DFT results

We ran r2SCAN+rVV10 on HfO<sub>2</sub> with the monoclinic P21/c structure and dual cation substitution by Al (3.12%) and Ta (3.12%) (stress-free, one quasi-random Hf30AlTaO64 cell) and found that its density is 10.047 g/cm³ and its effective polar phonon frequency is 344 cm-1.
When Mg in place of one Ru atom in the top plane of the Ru(10-10) surface is calculated with rev-vdW-DF2 (remark: this method missed its lab check on pure metals), the substitution energy (Mg taken from solid Mg, Ru returned to solid Ru) is -1.22 eV and the segregation energy (from the like site 4.6 Å deep, negative if this site is favored) is -1.87 eV.
We ran HSE06 on the F<sub>O</sub>-F<sub>i</sub> associate in cubic In<sub>2</sub>O<sub>3</sub> (in its lowest form at each charge) (remark: the supercell may bias an open shell's anisotropy; it may have changed its form; not checked against measurements) and found that its change in formation energy at -2% biaxial strain in the (001) plane in the most favourable orientation (charge +1, Fermi level at the valence band top) is 140 meV.
We ran r2SCAN-D4/SMD//B3LYP-D4 on the Si–O bond-breaking reaction in aqueous OH⁻ etching of SiGe oxide, modeled by the Si(OH)<sub>3</sub>-OGe(OH)<sub>3</sub> cluster (3 further explicit waters, etchant at 1 mol/L, associative path) (remark: this method missed its lab check; the change with temperature is unreliable) and found that its log10 of the Eyring rate per bond in s⁻¹ (80 °C, 1 mol/L of etchant) is 5.5.
We ran ωB97M-V/SMD//B3LYP-D4 on the cleavage of the Sn–O bond by aqueous Cl⁻ in the Sn(OH)<sub>3</sub>-OSn(OH)<sub>3</sub> cluster model of SnO<sub>2</sub> (3 further explicit waters, etchant at 1 mol/L, a path on which the metal first binds the new group) (remark: this method missed its lab check; includes the metal's uptake of water; the metal may hold too few waters; forms with a further bridge, which can be much lower, were left out) and found that its electronic energy of the reactant complex relative to the separated reactants is -158.9 kJ/mol, its electronic energy of the first transition state relative to the separated reactants (Sn-Cl forms) is -137.9 kJ/mol, its electronic energy of the intermediate relative to the separated reactants (with the bond whole and a new group other than water on the metal) is -183.2 kJ/mol, its electronic energy of the second transition state relative to the separated reactants (Sn-O breaks) is -138.4 kJ/mol and its electronic energy of the product complex relative to the separated reactants is -141.4 kJ/mol.
When the gas-phase dissociative electron attachment e⁻ + SO2F → SO2 + F⁻ is calculated with B2GP-PLYP-D3(BJ)//ωB97X-D3(BJ) (remark: not checked against measurements), the thermochemical threshold energy at 0 K is -1.63 eV.
We ran ωB97M-V//ωB97X-D3(BJ) on the reactant complex of the gas-phase ligand exchange Ni(CH2CHCH2)2 + AlCl3 → Ni(CH2CHCH2)Cl + Al(CH2CHCH2)Cl2 (singlet) (remark: not checked against measurements) and found that its enthalpy at 298 K relative to the separated reactants is -74.3 kJ/mol.
When the prereaction complex for the ligand exchange ScBr<sub>3</sub>(g) + AlH(CH<sub>3</sub>)<sub>2</sub>(g) → ScHBr<sub>2</sub>(g) + Al(CH<sub>3</sub>)<sub>2</sub>Br(g) (singlet) is calculated with ωB97X-D3(BJ), the Sc-Br distance (bond that the reaction breaks) is 2.53 Å, the Sc-Br Mayer bond order (bond that the reaction breaks) is 0.73, the Al-H distance (bond that the reaction breaks) is 1.58 Å, the Al-H Mayer bond order (bond that the reaction breaks) is 0.97, the Sc-H distance (bond that the reaction forms) is 4.14 Å and the Sc-H Mayer bond order (bond that the reaction forms) is 0.00.
We ran one-shot HSE06 on r2SCAN+rVV10 orbitals and geometries on a vacuum-separated HfO<sub>2</sub> (-111) slab containing 6 cation layers and constructed from the monoclinic structure (space group P21/c) (bare, doped with 2 N for O and 1 O vacancy per 44 Å² cell, dopants in the second cation layer) (remark: not checked against measurements) and found that its solution energy (taking up NH3 and giving off H2O) is 2.909 eV per N.
When the reaction HCOOH* + F* → HCOO* + HF* on Mo(110) precovered with 10.7 F per nm² (1.12 nm² cell) is calculated with harmonic transition-state theory on RPBE//rev-vdW-DF2 (remark: the layer rearranges into a higher form than its reference, and a lower one may exist; the layer has a lower arrangement that the search missed), the log10 of the forward rate constant in s⁻¹ (200 °C, per site at unit coverages) is 6.3, the log10 of the forward rate constant in s⁻¹ (300 °C, per site at unit coverages) is 7.4 and the log10 of the forward rate constant in s⁻¹ (400 °C, per site at unit coverages) is 8.1.
When a C atom (bonded to 2 F and 2 C; one of 4 alike) of intact adsorbed octafluorocyclobutane on bare, unpassivated (0001) surface of the α polymorph of Al<sub>2</sub>O<sub>3</sub> (coverage 0.73 per nm²) is calculated with r2SCAN ΔSCF on r2SCAN+rVV10 geometries (remark: its lab check passed, but had no case like this; less sure, as electrons probably drifted into a level that the hole pulls down), the core-level C 1s binding energy (from the vacuum level of the adsorbate-free surface, calibrated to one measured line) is 297.04 eV.
We ran PBEsol on Na<sub>i</sub> in cubic AsB (charge +1) and found that its on-site force constant of Na (in any direction) is 15.4 eV/Å².
When the dissociation of an isolated PH<sub>2</sub>(OH) molecule into PH(OH) and H⁻ upon capture of a free electron is calculated with ωB97M-V//ωB97X-D3(BJ) (remark: not checked against measurements), the thermochemical threshold energy at 0 K is 2.49 eV.
When the reaction Cu(acac)2* → Cu(acac)* + acac* on Al-terminated θ-CuAl2(001) (acac: acetylacetonate) is calculated with rev-vdW-DF2 (remark: this method missed its lab check; the saddle has no imaginary mode on a rigid slab; the surface itself rearranges; it probably has a faster way to split), the energy of the transition state relative to the gas-phase reactant is -4.19 eV.
We ran transition-state theory on optB88-vdW//r2SCAN+rVV10 (no better than guessing on published processes) on the initial uptake of tetrakis(dimethylamido)hafnium after the inhibitor (dimethylamino)trimethylsilane (100 Pa; a layer with a one-molecule gap in each cell wherever it stays) on bare W(110) versus hydroxylated wurtzite ZnO(0001), with 5.6 bridging OH per nm² (precursor at 10 Pa) (remark: r2SCAN+rVV10 missed its lab check on sticking probabilities; first steps on ideal surfaces, not a film's selectivity; this approach missed its lab check on selectivity; uptake on W(110) may be too high) and found that its log10 of the uptake rate on W(110) over that on ZnO (350 °C) is 0.0.
We ran r2SCAN+rVV10 on r2SCAN geometries on cleavage on the (100) plane of ZrN (space group Fm-3m) (cut between atomic planes 2.29 Å apart, with Zr and N outermost on both sides) (remark: not checked against measurements) and found that its relaxed work of separation (both faces together, in the 1×1 cell) is 3.74 J/m², its rigid work of separation (both faces together, unrelaxed) is 4.16 J/m² and its peak traction (in rigid separation, estimated at r2SCAN's peak opening) is 31.0 GPa.